Computed values

Calculations on orthorhombic Ca3Pd2P3 (No. 63) with r2SCAN meta-GGA yield an average Ca Bader charge of 1.43 e, an average Pd Bader charge of -0.65 e and an average P Bader charge of -0.99 e.

Calculations on orthorhombic Ba2BeSb2 (No. 72) with r2SCAN+rVV10 yield an average Ba Bader charge of 1.29 e, an average Be Bader charge of 1.31 e and an average Sb Bader charge of -1.95 e.

With r2SCAN meta-GGA, we obtain for hexagonal Ba3Sr2Al5Sn (No. 187) an average Ba Bader charge of 1.02 e, an average Sr Bader charge of 1.27 e, an average Al Bader charge of -0.68 e and an average Sn Bader charge of -2.19 e.

With r2SCAN meta-GGA, we obtain for orthorhombic ordered Ba0.5Sr0.5In0.5Ga0.5 (No. 38) an average Ba Bader charge of 1.11 e, an average Sr Bader charge of 1.30 e, an average In Bader charge of -1.16 e and an average Ga Bader charge of -1.26 e.